Calculated properties

compound & symmetry & theory & reflection dip wavelength λ_dip [nm] & dip reflectance [%] \\
\hline
Mg₁₁PdY & C2/m, #12 & DFT-r2SCAN & 620 & 69 \\
GeSbZr₂ & R-3m, #166 & DFT-r2SCAN & 440 & 45 \\